DFT results

Q: What does SevenNet-l3i5 (machine-learned potential) give for S on the O site (site 2 of 3) in beta-Li3PO4 (sublattice concentration 1/16)?
A: The energy of substitution is 3.76 eV.

Task: estimate the DFT (r2SCAN) result for Sn on the In site in InGaMgO4 [R3m] (sublattice concentration 1/4).
Answer: energy of substitution 1.39 eV

Task: estimate the DFT (r2SCAN) result for Pt on the Au site in Zr2Au [I4/mmm] (sublattice concentration 1/9) (remark: doubtful: it includes the strain energy of another functional's geometry).
Answer: energy of substitution -0.88 eV

Q: What does AM05 give for Se on the As site in WZ AlAs (sublattice concentration 1/18) (remark: doubtful: it includes the strain energy of another functional's geometry)?
A: The energy of substitution is 0.44 eV.

Q: What does DFT (PBEsol) give for Sn on the Ti site in La2TiBiO6 [R3] (sublattice concentration 1/4)?
A: The energy of substitution is 4.58 eV.

Task: estimate the DFT (r2SCAN) result for Hf on the Ti site in LiLaTi2O6 [Pmm2] (sublattice concentration 1/8) (remark: doubtful).
Answer: energy of substitution -0.70 eV

Q: What does MACE-MPA-0 (machine-learned potential) give for Ti on the Sc site in MgSc2S4 [I41/amd] (sublattice concentration 1/8)?
A: The energy of substitution is 1.63 eV.

Task: estimate the DFT (r2SCAN) result for As substituting for N (next to 3 Ga and 1 Sc) in Ga2ScN3 [P63mc] (1 in 24).
Answer: energy of substitution 1.92 eV

Task: estimate the PET-OMAD-S (machine-learned potential) result for Hg on the Ga site in Li2IrGa [F-43m] (sublattice concentration 1/8).
Answer: energy of substitution 1.28 eV

Q: What does DFT (PBEsol) give for In on the Al site in GaAlPAs [Pmm2] (sublattice concentration 1/8)?
A: The energy of substitution is 0.71 eV.

Q: What does r2SCAN+rVV10 give for Mo on the W site (next to 2 C and 4 N) in Nb2W2CN3 [Pm] (sublattice concentration 1/6) (remark: doubtful: it includes the strain energy of another functional's geometry)?
A: The energy of substitution is -0.28 eV.

Q: What does PBE+D2 give for Se substituting for N (next to 6 Sc) in Sc5AlN6 [C2/m] (1 in 12) (remark: doubtful: it includes the strain energy of another functional's geometry)?
A: The energy of substitution is 3.52 eV.

Task: estimate the DFT (PBE) result for Co on the Ni site in NiAl [P4/mmm] (1-in-16 doping, with -1% equibiaxial strain parallel to (001)).
Answer: energy of substitution 0.20 eV

Task: estimate the MACE-MPA-0 (machine-learned potential) result for Al on the Ge site in GeSi2N4 [I-42d] (sublattice concentration 1/4).
Answer: energy of substitution -1.92 eV

Q: What does DFT (PBE) give for Hf on the Ti site (site 2 of 2) in Ti3TaSi8 [C222] (sublattice concentration 1/6)?
A: The energy of substitution is 0.33 eV.

Q: What does PET-OMAD-S (machine-learned potential) give for a substitutional As dopant in Si [Ia-3] (sublattice concentration 1/32)?
A: The energy of substitution is 0.27 eV.

Q: What does DFT (PBE) give for Se on the P site in Al2AsP [P-4m2] (sublattice concentration 1/8) (remark: doubtful)?
A: The energy of substitution is 0.74 eV.

Task: estimate the MACE-MPA-0 (machine-learned potential) result for Zn on the Cu site in CuInO2 [C2/m] (1-in-9 doping, with +0.75% equibiaxial strain parallel to (11-20)).
Answer: energy of substitution -0.64 eV

Q: What does rVV10 give for Bi on the Sb site in Ge2SbGaTe4Se [P3m1] (sublattice concentration 1/4)?
A: The energy of substitution is -0.19 eV.

Task: estimate the DFT (PBE) result for Si on the N site (site 2 of 3) in YSc4N5 [R-3m] (sublattice concentration 1/15).
Answer: energy of substitution 5.93 eV

Task: estimate the SevenNet-0 (machine-learned potential) result for Ge on the Sb site (site 2 of 4) in In2Ga3AlSb6 [Pmm2] (sublattice concentration 1/12).
Answer: energy of substitution 0.40 eV

Q: What does DFT (PBEsol) give for Ag on the Pt site (site 3 of 4) in Pt2PbO4 [P-1] (sublattice concentration 1/8)?
A: The energy of substitution is 1.07 eV.

Q: What does DFT (PBE) give for Ge on the As site in In2GaP2As [P3m1] (sublattice concentration 1/4) (remark: doubtful)?
A: The energy of substitution is 1.19 eV.

Task: estimate the WC result for Zn on the Ga site in Be4ReGa [F-43m] (sublattice concentration 1/4) (remark: doubtful: it includes the strain energy of another functional's geometry).
Answer: energy of substitution 0.13 eV